formula  symmetry  system  method  remark  result  measured
SbAsTe3  C2/m  -  r²SCAN+rVV10  -  E_form -0.07 eV per atom  -
Cd2MnTe3  Imm2  temperature: 300  HSE06  without scattering by spins  maximum directional lattice thermal conductivity κ_lat at T = 300 K (BTE with HSE06 force constants) 6.19 W m-1 K-1; orientation-averaged phonon thermal conductivity at 300 K excluding phonon-isotope scattering (BTE with the HSE06 hybrid functional) 5.99 W m-1 K-1; κ_L along a at 300 K (HSE06, BTE) 5.52 W m-1 K-1; b-axis lattice thermal conductivity at 300 K (HSE06, phonon BTE) 6.19 W m-1 K-1; lattice thermal conductivity along the c axis at 300 K (BTE, HSE06) 6.03 W m-1 K-1  -
Zr8O3N2  R-3m  -  r2SCAN  -  modulus of rigidity 56 GPa; elastic modulus 152 GPa  -
Nb2Sr6O11  P1  (10-2) facet  r2SCAN  -  surface energy σ 1.02 J/m²  -
VSBr  I-4m2  -  r2SCAN  -  highest Γ-point phonon frequency without LO–TO splitting 421 cm⁻¹; fraction of the total IR intensity in the strongest line 22 %; IR intensity of the strongest mode 50 km/mol per formula unit; summed intensity of all IR-active modes per unit volume 3.46 km/mol per Å³  -
Zn2SnO4  P4122  -  r2SCAN  -  cell volume per atom 11.6 Å³ per atom  -
PdRb2Cl3F  Amm2  -  optB86b-vdW  -  net magnetization 0.00 Bohr magnetons per atom  -
AlYGe  Cmcm  -  r2SCAN  -  r2SCAN square-wire resistivity ρ (w = 8 nm, T = 300 K) 29.9 micro-ohm cm  -
Co3Fe2Si  P-3m1  double counting: fixed, bands: r2scan, kelvin: 600  r²SCAN+DMFT at 600 K with a fixed double counting  -  sensitivity of the electrical resistivity to a factor-of-ten decrease in the assumed scattering rate 8 %; DMFT-calculated S²/ρ in the PM phase at 600 K 3.5 μW/(cm K²); paramagnetic DMFT electronic thermal conductivity at 600 K 9.6 W m-1 K-1  -
Fe2CdO4 spinel ferrite  -  gap: HSE06, wavelength: 589, thickness: 30  r²SCAN+U with independent particles and HSE06's gap, at long wavelengths  -  static refractive index in the independent-particle approximation 2.17; long-wavelength birefringence in the independent-particle approximation 0.003  refractive index = 2.39 (at 589 nm)
CuMn  P4/mmm  (101) facet  r2SCAN  -  surface energy σ 1.60 J/m²  -
W4Gd2O15  P2_1/c  -  r²SCAN+U+rVV10  -  modulus of rigidity 29 GPa; elastic modulus 72 GPa  -
Bi4In4K3  Immm  -  r2SCAN  -  electrical resistivity due to phonon scattering at 300 K in the direction of highest conductivity, calculated with r²SCAN 67.37 micro-ohm cm  -
Zn3Ag  P6_3/mmc  -  r2SCAN  -  B_0 103 GPa  -
CoZr4N2  Cmcm  -  r2SCAN  -  largest atom-resolved magnetic moment 0.90 μ_B; spontaneous magnetization 0.00 T; absolute DOS spin polarization at E_F 0.00 %; energy of the lowest non-ferromagnetic order relative to the ferromagnetic state -5 meV per magnetic atom  -
InGeTe3  R-3  temperature: 600, bands: hse06, carriers: holes, doping: 19  derived from AMSET without the carriers' screening of phonons (r²SCAN's bands fitted to HSE06's, with spin-orbit coupling), and from the phonons' Boltzmann equation (r²SCAN+rVV10)  -  figure of merit zT at 600 K and optimal hole doping, with κ_l scaled from its 300 K value 0.682  -